Calculated properties

Formula & Case & Method & Remark & FS segregation energy with the solute in its most stable site on either fracture surface, substitutional site in bulk Ru as zero (negative = bound) [eV] \\
\hline
Pd at the (10-12)[1-210] symmetric tilt grain boundary in hcp Ru & one solute atom per 0.69 nm² & r2SCAN & not checked against measurements & -1.27 \\